DFT results

With r2SCAN+rVV10, we obtain for (dimethylamino)dimethyl(3,3,3-trifluoropropyl)silane adsorbed on clean Ru(0001) surface (1.01 nm² cell) a molecular E_ads, negative for exothermic adsorption of -1.64 eV.
With LAK on r2SCAN geometries, we obtain for an O atom (bonded to 1 Ga and 2 Zn; to 4 Zn without the defect; 2.62 Å from the defect) at an O vacancy holding one H (charge +1; as H on metal; the missing O was bonded to 2 Ga and 1 Zn; nearest metals Ga at 1.7 Å, Zn at 1.8 Å, Ga at 3.0 Å, Zn at 3.5 Å and Zn at 3.5 Å) in amorphous gallium zinc oxide with an atomic Ga:Zn ratio of 1:5 (remark: such values missed their lab check; a learned potential made the glass; includes a lasting rearrangement of the glass) a ¹⁷O quadrupole coupling C_Q (eQV_zz/h) of 4.23 MHz.
Calculations on Pb at the Zr position in hafnium zirconate (Cmmm, orthorhombic) with DD-RSH-CAM (remark: spin-orbit coupling matters here, and is left out) yield a transition level (0/-2) above E_v of 3.77 eV and a transition level (0/-2) below E_c of 2.68 eV.
With LAK on r2SCAN geometries, we obtain for an O atom (bonded to 2 In and 1 Ga at 1.84 to 2.17 Å) in a-InGaZnO₄ cooled at a rate of 270 × 10¹² K/s (defect-free, quenched sample 1) (remark: such values missed their lab check; a learned potential made the glass) a ¹⁷O quadrupole coupling C_Q (eQV_zz/h) of 5.82 MHz.